Calculated properties

Calculations on Sc2Hf2O7 [C2/m] with r2SCAN yield a bulk modulus of elasticity of 110 GPa.
Calculations on S4ScTa [C2/m, #12] with r2SCAN+rVV10 yield a bulk modulus of elasticity of 30.5 GPa.
With r2SCAN, we obtain for In14Ir7Zr9 [Fm-3m, #225] a bulk modulus of elasticity of 116 GPa.
Calculations on WO3 [P-421m] with r2SCAN yield a bulk modulus of elasticity of 161 GPa. As measured, WO3 (P21/c) has a bulk modulus of 27 GPa.
With r2SCAN, we obtain for TbCuW2O8 [P-1] a bulk modulus of elasticity of 120 GPa.
With r2SCAN, we obtain for SrCa2AlO [P4/mmm] a bulk modulus of elasticity of 49.7 GPa.
With r2SCAN, we obtain for RhS8Ti4 [C2/m, #12] a bulk modulus of elasticity of 76.1 GPa.
With r2SCAN+rVV10, we obtain for H6O16S4Yb [P-1, #2] a bulk modulus of elasticity of 15.5 GPa.
With r2SCAN+rVV10, we obtain for Ba6PdSb2 [P-62m, #189] a bulk modulus of elasticity of 24.3 GPa.
With r2SCAN+U, we obtain for BaNi2O6Sr [P-6m2, #187] a bulk modulus of elasticity of 101 GPa.
With r2SCAN, we obtain for As2O9Zr2 [C2/m, #12] a bulk modulus of elasticity of 59.8 GPa.
Calculations on SrNiHfS3 [P21/m] with r2SCAN yield a bulk modulus of elasticity of 75.7 GPa.
With r2SCAN+rVV10, we obtain for S3SnTl4 [P4/ncc, #130] a bulk modulus of elasticity of 25.3 GPa.
With r2SCAN, we obtain for Ti2Ni21B6 [Fm-3m] a bulk modulus of elasticity of 248 GPa.
Calculations on SrBi2InO6 [R3] with r2SCAN yield a bulk modulus of elasticity of 109 GPa.
Calculations on Ba4Cu2HgO10Tl2 [I4/mmm, #139] with r2SCAN yield a bulk modulus of elasticity of 75.8 GPa.